Simulation summary

CH3CH2O adsorbed on Ru(0001) precovered with 2.0 CH2CHCHCH2 per nm² (1.02 nm² cell) was studied in rev-vdW-DF2, where its shortest bond from adsorbate O to surface Ru equals 2.18 Å, its longest C-H bond length within the adsorbate equals 1.11 Å, its C-C bond length within the adsorbate equals 1.52 Å and its C-O bond length within the adsorbate equals 1.43 Å.